PBE0-D3(BJ)//ωB97X-D3(BJ) run on the gas-phase protolysis VOCl3 + (CH3)2NNH2 → VO(CH3N(CH3)NH)Cl2 + HCl (remark: the same calculation in ωB97M-V missed its lab check on transition metals' reaction enthalpies) finished: 298 K reaction enthalpy = -33.7 kJ/mol
DFT (r2SCAN) run on Ni2Si (space group Pnma), P on Si's site near Si on Ni's site, replacing one 4c Ni atom whose nearest neighbor is Si at 2.32 Å finished: distance from the P defect atom to the nearest Si site of the perfect lattice = 0.25 Å